Calculated properties

We ran PBEsol on a single Ir adatom on Ir(110)-(1×2), with missing rows (remark: the same calculation in r2SCAN+rVV10 missed its lab check on barriers) and found that its adatom migration barrier for hopping in the most favorable direction is 1.337 eV and its second-lowest directional hopping barrier for surface diffusion is 1.606 eV.
When the reaction Hf(NMe2)4 → C8H23HfN4* + H* (by C-H scission; Hf(NMe2)4 = tetrakis(dimethylamido)hafnium) at a full inhibitor layer of hexanethiol (bound by HexSH → C6H13S* + ½ H2; 5.7 per nm²) on bare Ru(0001) (1.57 nm² cell, gas at 10 Pa) is calculated with transition-state theory on optB88-vdW//r2SCAN+rVV10 (remark: not checked against measurements; from a constrained structure, not a true saddle; the final products' energy is unknown; with estimated vibrations), the common logarithm of the net per-site reaction rate in s⁻¹ at 150 °C, competition from other reactions ignored is -89.6, the common logarithm of the net per-site reaction rate in s⁻¹ at 250 °C, competition from other reactions ignored is -73.7 and the common logarithm of the net per-site reaction rate in s⁻¹ at 350 °C, competition from other reactions ignored is -62.9.
We ran PBEsol on diffusion of the Ni self-interstitial along the Σ7 (321)[-111] symmetric tilt grain boundary in CsCl-type NiAl (remark: not checked against measurements; may depend on the cell's width) and found that its migration energy along [1-45] is 1.38 eV, its minimum migration barrier over directions, relative to the bulk value is 0.37 eV and its migration barrier in the easiest direction minus the bulk's, plus the segregation energy is -2.84 eV.
We ran PBEsol on HSE06 geometries on Sn on Ga's site next to interstitial O in InGaZnO4 in P2/m (Ga and Zn ordered in rows, charge 0, spin 1/2, about C1 symmetry, nucleus: O with 1 Ga at 1.84 Å, 2 Zn at 2.14 to 2.15 Å and 1 In at 2.38 Å, with the most spin) (remark: this charge is never the stable one) and found that its ¹⁷O Fermi contact term is -54.6 MHz, its oxygen-17 anisotropic hyperfine constant b, defined by A∥ = a + 2b is -74.2 MHz, its ¹⁷O CQ is -6.20 MHz and its integrated spin magnetization in the atom's Voronoi volume is 0.453 electrons.